Formula, Space group, Functional, Total magnetic moment per atom [μB/atom]
α-GeSe, Pnma, r2SCAN+rVV10, 0.0